Calculated properties

1. Mg2GeO4 (magnesium orthogermanate) (space group #227): r2SCAN distance to the next valence band 0.00 eV
2. SrPtTe (space group #194): r²SCAN+rVV10 interband ε2 (0.5 eV) 8.5, interband ε2 (0.75 eV) 9.9, interband ε2 (1 eV) 9.5, interband ε2 (1.25 eV) 6.5, interband ε2 (1.5 eV) 5.3, interband ε2 (2 eV) 16